According to r²SCAN, the (310) surface of Sc6As2S (C2/m) has a r2SCAN molecular adsorption energy of H2 of -0.21 eV. According to r²SCAN, the (10-2) surface of RaNb2O6 (P21/c) has a r2SCAN molecular adsorption energy of H2 of -0.11 eV. At the r²SCAN level, the (102) surface of MgBeTe2 (I-42d) shows a r2SCAN molecular adsorption energy of H2 of -0.11 eV. At the r²SCAN level, a (010) slab of NaSn3As3 (Pmc2_1) shows a r2SCAN molecular adsorption energy of H2 of -0.07 eV. At the r²SCAN level, a (101) slab of Y2Ru3Ge5 (Ibam) shows a r2SCAN molecular adsorption energy of H2 of -0.21 eV. According to r²SCAN, a (11-1) slab of K2SnS2 (P2_1/c) has a r2SCAN molecular adsorption energy of H2 of -0.07 eV. At the r²SCAN level, a (100) slab of scandium tungstate (Pbcn) shows a r2SCAN molecular adsorption energy of H2 of -0.15 eV. According to r²SCAN, the (110) surface of chalcopyrite CuAlS2 (I-42d) has a r2SCAN molecular adsorption energy of H2 of -0.08 eV.